Computed values

Crystal & Symmetry & System & Theory & Remark & Result \\
\hline
β-Si$_3$N$_4$ & P6$_3$/m & Ta interstitial & r2SCAN with HSE06 band edges & a lower state may be missing; such peaks were too low in GaN & emission peak if radiative (hole capture at charge +1) 2.48 eV \\
ferroelectric TaLiO$_3$ & R3c & B interstitial & r2SCAN with HSE06 band edges & a lower state may be missing; such peaks were too low in GaN & emission peak if radiative (hole capture at charge -1) 3.98 eV \\
α-Ga$_2$O$_3$ & R$\bar{3}$c & Ta interstitial & r2SCAN with HSE06 band edges & a lower state may be missing; an unsure finite-size correction; such peaks were too low in GaN & emission peak if radiative (hole capture at charge +3) 2.02 eV \\
Zn2SnO4 & P4122 & Au on Zn's site, on the 4c site with 4 O neighbours at a mean 1.99 Å & r2SCAN with HSE06 band edges & such peaks were too low in GaN; this method missed its lab check on levels & emission peak if radiative (electron capture at charge +1) 1.33 eV \\
polar orthorhombic HfO$_2$ & Pca2$_1$ & Na incorporated on the Hf sublattice & r2SCAN with HSE06 band edges + a polaron self-interaction correction & a charge may not be stable; such peaks were too low in GaN & emission peak if radiative (electron capture at charge -2) 3.31 eV \\
HfZrO4 & P21 & Na on Zr's site, an ordered alloy & r2SCAN with HSE06 band edges + a polaron self-interaction correction & a charge may not be stable; such peaks were too low in GaN & emission peak if radiative (electron capture at charge -2) 3.05 eV \\
B1 MgO & - & Cl interstitial & r2SCAN with HSE06 band edges & a lower state may be missing; such peaks were too low in GaN & emission peak if radiative (hole capture at charge -1) 2.29 eV \\
zincblende AlP & - & Fe interstitial & r2SCAN with HSE06 band edges & a lower state may be missing; such peaks were too low in GaN & emission peak if radiative (electron capture at charge +2) 1.47 eV \\
zincblende AlAs & F$\bar{4}$3m & Ag interstitial & r2SCAN with HSE06 band edges & a lower state may be missing; such peaks were too low in GaN & emission peak if radiative (hole capture at charge 0) 1.79 eV \\
rhombohedral NbLiO$_3$ & R3c & Ni incorporated on the Li sublattice & r2SCAN with HSE06 band edges & such peaks were too low in GaN; this method missed its lab check on levels & emission peak if radiative (electron capture at charge +3) 2.22 eV \\
wurtzite GaN & P63mc & Re on Ga's site & r2SCAN with HSE06 band edges & such peaks were too low in GaN & emission peak if radiative (hole capture at charge +1) 1.58 eV \\
α-quartz GeO$_2$ & - & W interstitial & r2SCAN with HSE06 band edges & a lower state may be missing; an unsure finite-size correction; such peaks were too low in GaN & emission peak if radiative (electron capture at charge +4) 2.24 eV \\
Si$_2$CN$_4$ & Aea2 & As interstitial & r2SCAN with HSE06 band edges & a lower state may be missing; such peaks were too low in GaN & emission peak if radiative (hole capture at charge -1) 1.85 eV \\
3C-SiC & - & Sc incorporated on the Si sublattice & r2SCAN with HSE06 band edges + a polaron self-interaction correction & such peaks were too low in GaN; this method missed its lab check on levels & emission peak if radiative (electron capture at charge 0) 1.16 eV \\
hawleyite (CdS) & - & Ru incorporated on the Cd sublattice & r2SCAN with HSE06 band edges & such peaks were too low in GaN & emission peak if radiative (electron capture at charge +2) 0.98 eV \\
2H-MoS2 & P63/mmc & Ge on S's site & r2SCAN+rVV10 with HSE06 band edges & such peaks were too low in GaN & emission peak if radiative (hole capture at charge -2) 0.90 eV \\
orthorhombic GeSe & - & Hf incorporated on the Ge sublattice & r2SCAN+rVV10 with HSE06 band edges & such peaks were too low in GaN & emission peak if radiative (hole capture at charge +1) 0.60 eV \\
trigonal YOF & - & Zr incorporated on the Y sublattice & r2SCAN with HSE06 band edges & such peaks were too low in GaN; this method missed its lab check on levels & emission peak if radiative (hole capture at charge 0) 4.29 eV \\
h-BN & P6$_3$/mmc & Ba incorporated on the B sublattice & r2SCAN+rVV10 with HSE06 band edges + a polaron self-interaction correction & such peaks were too low in GaN; this method missed its lab check on levels & emission peak if radiative (electron capture at charge 0) 2.12 eV \\
monoclinic As$_2$Se$_3$ & - & Ge incorporated on the Se sublattice, 4e site, 2-fold As coordination, ⟨d⟩ = 2.43 Å & r2SCAN+rVV10 with HSE06 band edges & such peaks were too low in GaN & emission peak if radiative (hole capture at charge -1) 0.54 eV \\
2H-MoSe$_2$ & - & Ge incorporated on the Mo sublattice & r2SCAN+rVV10 with HSE06 band edges & such peaks were too low in GaN & emission peak if radiative (electron capture at charge 0) 0.86 eV \\
ZrO$_2$ & P4$_2$/nmc & Pd interstitial & r2SCAN with HSE06 band edges & a lower state may be missing; such peaks were too low in GaN & emission peak if radiative (hole capture at charge +1) 1.79 eV \\
rutile MgF$_2$ & P4$_2$/mnm & Zr incorporated on the Mg sublattice & r2SCAN with HSE06 band edges & an unsure finite-size correction; such peaks were too low in GaN & emission peak if radiative (hole capture at charge +1) 3.49 eV \\
2H-AlN & - & C interstitial & r2SCAN with HSE06 band edges & a lower state may be missing; such peaks were too low in GaN & emission peak if radiative (hole capture at charge 0) 1.72 eV \\
cubic BP & - & Cr interstitial & r2SCAN with HSE06 band edges & a lower state may be missing; such peaks were too low in GaN & emission peak if radiative (electron capture at charge +1) 1.12 eV \\
wurtzite CdSe & - & Cr incorporated on the Cd sublattice & r2SCAN+rVV10 with HSE06 band edges & such peaks were too low in GaN; this method missed its lab check on levels & emission peak if radiative (electron capture at charge +1) 0.54 eV \\
α-AlF$_3$ & - & Ru incorporated on the Al sublattice & r2SCAN with HSE06 band edges & such peaks were too low in GaN & emission peak if radiative (electron capture at charge +1) 5.22 eV \\
AlSb & F-43m & W on Al's site & r2SCAN+rVV10 with HSE06 band edges & such peaks were too low in GaN & emission peak if radiative (hole capture at charge 0) 0.78 eV \\
Si$_2$ON$_2$ & Cmc2$_1$ & Li incorporated on the Si sublattice & r2SCAN with HSE06 band edges + a polaron self-interaction correction & an unsure finite-size correction; a charge may not be stable; such peaks were too low in GaN & emission peak if radiative (electron capture at charge -2) 2.08 eV \\
WO$_3$ & P2$_1$/c & Ru incorporated on the W sublattice & r2SCAN with HSE06 band edges & such peaks were too low in GaN & emission peak if radiative (hole capture at charge -1) 0.84 eV \\
GeAsSe & Pnna & Ru interstitial & r2SCAN+rVV10 with HSE06 band edges & a lower state may be missing; such peaks were too low in GaN & emission peak if radiative (electron capture at charge +1) 1.13 eV \\
2H-WS$_2$ & - & Ti incorporated on the W sublattice & r2SCAN+rVV10 with HSE06 band edges & such peaks were too low in GaN; this method missed its lab check on levels & emission peak if radiative (hole capture at charge -2) 0.84 eV \\